First-principles data

## hexagonal TaCsCl6 (No. 186)
r²SCAN results
E_f: -1.85 eV per atom
measured: TaCsCl6 (phase not stated): formation enthalpy -1410 kJ/mol (single crystal, 298 K)

## MnAl2O5 (C2/c)
r2SCAN+U results
E_f: -2.80 eV per atom

## trigonal ZrMg2Br6 (No. 156)
r2SCAN+rVV10 results
E_f: -1.62 eV per atom

## monoclinic SCl2·H2O (No. 4)
r2SCAN+D4 results
E_f: -0.60 eV per atom

## rhombohedral VSnF6 (No. 148)
r2SCAN+U results
E_f: -2.76 eV per atom

## K2HgMnCl6 (I4/m)
r2SCAN+U results
E_f: -1.62 eV per atom

## VCl2 (Pmmn)
r2SCAN+U results
E_f: -1.54 eV per atom
measured: VCl2 (CdI2 type, P-3m1): formation enthalpy -110 kcal/mol (298 K)

## orthorhombic PdNa2H3 (No. 71)
r2SCANh results
E_f: -0.33 eV per atom

## cubic GaFeF6 (No. 225)
r²SCAN results
E_f: -2.73 eV per atom

## tetragonal ZnSO4 (No. 82)
HSE06 results
E_f: -1.53 eV per atom
measured: ZnSO4 (orthorhombic, Pnma): formation enthalpy -980 kJ/mol

## hexagonal Ta2GeC (No. 194)
GGA-PBE results
E_f: -0.49 eV per atom

## BaCo4TcO7 (F-43m)
r2SCAN+U results
E_f: -1.67 eV per atom

## triclinic Mo3W3Lu4O24 (No. 1)
r²SCAN results
E_f: -2.77 eV per atom

## cubic TlZnY2 (No. 225)
r²SCAN results
E_f: -0.42 eV per atom

## tetragonal PdF2 (No. 141)
PBE0 results
E_f: -1.35 eV per atom
measured: PdF2 (phase not stated): formation enthalpy -468.6 kJ/mol (298.15 K)

## NaLi2BN2 (Pnnm)
r²SCAN results
E_f: -0.88 eV per atom